SrPdF4 (I4/mcm, No. 140), (112) face, F-terminated, with 2 F beneath, from the bulk band edges by HSE06 → ionization energy 7.2 eV
cubic perovskite KNiF3, (110) face, terminated by half a plane of F, with KNiF beneath, from the bulk band edges by r²SCAN+U → ionization energy 8.2 eV
SrAgAsO4 (Cmcm, No. 63), (010) face, terminated by half a plane of O, with Ag beneath, from the bulk band edges by HSE06 → ionization energy 7.5 eV
Sr2ScNbO6 (P21/c), (001) surface, ending in 2 O over ScNb, from the bulk band edges by r²SCAN → ionization energy 6.2 eV
LaAuO3 (Pbcm, No. 57), (100) face, LaO2-terminated, with O beneath, from the bulk band edges by r²SCAN → ionization energy 5.3 eV
Na2ZnCl4 (Pnma, No. 62), (100) face, Na-terminated, with 2 Cl beneath, from the bulk band edges by HSE06 → ionization energy 7.8 eV
Sr3Fe2O5 (Immm, No. 71), (001) face, O-terminated, with Sr beneath, from the bulk band edges by HSE06 → ionization energy 3.5 eV
BeCdSn2As4 (I-42m, No. 121), (110) face, terminated by half a plane of As, with 2 Sn beneath, from the bulk band edges by HSE06 → ionization energy 4.9 eV
tetragonal Sr2MgWO6, (001) face, MgWO4-terminated, with Sr2O2 beneath, from the bulk band edges by r²SCAN → ionization energy 6.4 eV
C3H4KN3OS3 (P-1, No. 2), (101) face, KH-terminated, with 2 O, S, H and KC6H6N5S2 beneath, from the bulk band edges by HSE06 → ionization energy 6.0 eV
Ca2VO4 (Pbam), (201) surface, ending in Ca over O, from the bulk band edges by r²SCAN+U → ionization energy 3.4 eV
C-type Lu2O3, (110) face, O-terminated, with LuO beneath, from the bulk band edges by r²SCAN → ionization energy 5.2 eV
farringtonite (Mg3(PO4)2), (001) face, terminated by half a plane of Mg, with O beneath, from the bulk band edges by r²SCAN → ionization energy 6.9 eV
SrAg2TiS4 (I222), (001) surface, ending in Ag over 2 S, from the bulk band edges by HSE06 → ionization energy 5.1 eV
C8H11NO7 (P-1, No. 2), (01-1) face, H-terminated, with O, half a plane of H, half a plane of H, H, NHO, H2O and H3O beneath, from the bulk band edges by r²SCAN+rVV10 → ionization energy 4.8 eV
Ba3Mn2IrO9 (R-3m, No. 166), (10-14) face, terminated by half a plane of O, with Mn2O2 beneath, from the bulk band edges by r²SCAN → ionization energy 5.4 eV
CsYP2O7 (P21/c, No. 14), (001) face, O-terminated, with O and Cs beneath, from the bulk band edges by HSE06 → ionization energy 8.2 eV
BaNb2O3(PO4)2 (R-3c, No. 167), (01-114) face, O-terminated, with half a plane of O and O beneath, from the bulk band edges by HSE06 → ionization energy 9.1 eV
half-Heusler TiRhSb (F-43m), (100) surface, ending in TiSb over Rh, from the bulk band edges by r²SCAN → ionization energy 4.3 eV
huanghoite-(Ce) (BaCe(CO3)2F), (0001) face, terminated by half a plane of Ba, with F beneath, from the bulk band edges by r²SCAN+U → ionization energy 2.4 eV
Mg2Zn3SeS4 (I-4m2), (001) surface, ending in half a plane of Zn over S, Zn, S and Mg, from the bulk band edges by r²SCAN → ionization energy 6.2 eV
RbLi6(BO3)2F (Pnma, No. 62), (100) face, Li4O2-terminated, with F beneath, from the bulk band edges by HSE06 → ionization energy 5.6 eV
CaP7 (P21/c, No. 14), (001) face, CaP-terminated, with 2 P beneath, from the bulk band edges by r²SCAN → ionization energy 4.7 eV
Sr2ZnSbN (P21/m), (10-1) surface, ending in Sb over Sr, from the bulk band edges by HSE06 → ionization energy 3.7 eV
Ag2In2Se3S (C2, No. 5), (001) face, Se-terminated, with In beneath, from the bulk band edges by r²SCAN+rVV10 → ionization energy 5.8 eV
DyAl3Cl12 (P3112, No. 151), (10-12) face, Cl-terminated, with Cl and 2 Cl beneath, from the bulk band edges by r²SCAN+rVV10 (remark: 4f levels left out) → ionization energy 8.2 eV
MnAlSi (I4mm, No. 107), (101) face, Si-terminated, with Mn beneath, from the bulk band edges by r²SCAN → ionization energy 5.0 eV
HfZrO4 (P21, No. 4), (001) face, O-terminated, with O and Hf beneath, from the bulk band edges by r²SCAN → ionization energy 7.9 eV
half-Heusler TiIrSb (F-43m, No. 216), (100) face, terminated by half a plane of Ir, with TiSb beneath, from the bulk band edges by r²SCAN → ionization energy 4.6 eV
Nd3ReO7 (Cmcm, No. 63), (101) face, O-terminated, with O and O beneath, from the bulk band edges by r²SCAN (remark: 4f levels left out) → ionization energy 3.8 eV
TlFe2S2 (Cmcm, No. 63), (150) face, S-terminated, with TlFe2 beneath, from the bulk band edges by r²SCAN → ionization energy 4.0 eV
Ca3MgTe4 (Cmmm, No. 65), (241) face, terminated by CaMgTe2 (out of Ca3MgTe4), with Ca3MgTe4 beneath, from the bulk band edges by r²SCAN+rVV10 → ionization energy 5.0 eV